DFT results

When the band of the scissor of SiH2 bonded to C and Si (one mode per cell) at the reacting site after the step SiH3CH3(g) → SiH2CH3* + H* (at the two atoms of one dimer (bare Si and bare Si)) on pristine Si(001)(2×1) (slab model with a cell area of 2.4 nm²) is calculated with DFT-PBEsol (remark: not checked against measurements; the product may have lower forms; rough, from few k-points), the integrated IR absorption intensity per cell, summed over both in-plane polarisations is 87 km/mol. When the band of the bend of OH bonded to Ga and Si (one mode per cell) at the reacting site after the step O-H* + GaMe3 → O-GaMe2* + CH4 on α-cristobalite SiO2(101) slab bearing 4.9 single silanols (≡Si-OH) per square nanometer of surface (slab model with a cell area of 1.6 nm²) is calculated with DFT-PBEsol (remark: not checked against measurements; the product may have lower forms; rough, from few k-points), the integrated IR absorption intensity per cell, summed over both in-plane polarisations is 79 km/mol.